SrTaCu2As3 (space group P2221) by r2SCAN+rVV10 -> heat of formation -0.5 eV/atom
TlCu3Ti2S5 (space group P-6m2) by r2SCAN -> bulk modulus B 59 GPa
Ni$_{2}$Pd$_{3}$ (space group P4$_{1}$32) by r2SCAN -> V/N 13 Å³ per atom
TiTcO4 (space group P21/c) by HSE06 -> calculated smallest direct band-gap energy E$_{g}$,dir 1.75 eV
Ge$_{3}$Pd$_{2}$Ta (space group Pmn2$_{1}$) by r2SCAN -> net spin moment 0.0 μB per atom
Po$_{2}$Sb$_{2}$Te (space group C2/m) by r2SCAN+rVV10 -> V/N 35 Å³ per atom
LiOH·H2O (space group C2/m) by r2SCAN+rVV10 -> shear modulus 17 GPa, tensile modulus 45 GPa
Hf5Nb3 (space group Pmmn) by r2SCAN -> heat of formation 0.0 eV/atom
BaGa$_{2}$MoS$_{6}$ (space group P1) by r2SCAN -> V/N 26 Å³ per atom
Cu$_{3}$S$_{3}$V (space group R3c) by r2SCAN+rVV10 -> V/N 16 Å³ per atom
Gd$_{4}$O$_{7}$Pd (space group C2/m) by r2SCAN -> bulk modulus B 139 GPa
CaHf$_{5}$Pd (space group P2$_{1}$/m) by r2SCAN -> heat of formation 0.0 eV/atom
Ge$_{2}$In$_{2}$S$_{3}$ (space group P$\bar{3}$m1) by r2SCAN+rVV10 -> V/N 24 Å³ per atom
AgPtSe2 (space group P2/m) by r2SCAN+rVV10 -> net spin moment 0.0 μB per atom
MgSiO3 (space group Cmme) by DD-RSH-CAM -> calculated energy by which the lowest direct gap exceeds the band gap with the DD-RSH-CAM functional 0.45 eV
Fe$_{2}$Rh (space group P$\bar{3}$m1) by r2SCAN -> bulk modulus B 209 GPa